First-principles data

antiperovskite HNa₃Te by r²SCAN => density-of-states mass of the electrons 1.20 mₑ, electron mass in the lightest direction 0.39 mₑ, electron mass in the heaviest direction 0.39 mₑ, electrons' distance to the next band at their edge 1.94 eV, density-of-states mass of the holes 3.47 mₑ, hole mass in the lightest direction 0.86 mₑ
C₂N₂S₃Ti [#1] by r²SCAN+rVV10 => volume 19.2 Å³/atom
AgScTe₂ [#166] by r²SCAN+rVV10 => volume 26.4 Å³/atom
K2BaAu3Sb3 [P63/mcm] by r²SCAN+rVV10 => net magnetic moment 0.00 μB/atom
cadmium thiocyanate [#58] by r²SCAN, of the electrons alone, at long wavelengths => refractive index 1.808, birefringence 0.307
Mg(NH2)2 [Ibam] by the Bethe-Salpeter equation (on r²SCAN's bands) => binding energy of the lowest singlet exciton by the Bethe-Salpeter equation 0.942 eV, height of the first bright exciton above the lowest singlet 0.000 meV, separation of the lowest singlet from the first that isn't dark 0.000 meV, total oscillator strength of the first bright exciton 1.84 per nm³, best-polarised oscillator strength of the first bright exciton 5.5 per nm³, height of the lowest singlet exciton above the lowest triplet 176.1 meV
HIrLaSi [#129] by r²SCAN => plasma energy in r2SCAN 3.43 eV, resistivity at 300 K of a square wire 8 nm wide in r2SCAN 62.0 μΩ cm, phonon-limited resistivity at 77 K by Ziman's formula in r2SCAN 6.66 μΩ cm, rise of the phonon-limited resistivity with temperature at 300 K 0.40 % per K, Drude lifetime of the electrons at 300 K in r2SCAN 9.7 fs, ratio of the highest to the lowest resistivity by direction in r2SCAN 1.01
AsBe₂Sc₃Si₂ [#187] by phonons alone in r²SCAN, at 300 K => mean free path of electrons at 300 K in r2SCAN 14.1 nm